Simulation summary

Formula	System	Functional	Remark	q_IAO(Si) in the ground state [e]
4H-SiC(11-20)/SiO2 interface structure	Si atom (bonded to 4 O at 1.58 to 1.62 Å; 3.8 Å from the defect's centre; 3.3 Å into the amorphous SiO2 from the other interface) at interstitial C (charge +2; 3.9 Å into the amorphous SiO2 from the interface) in a stack	HSE	one small model of the interface; includes a wider rearrangement of the stack; not converged with the cell's size	1.86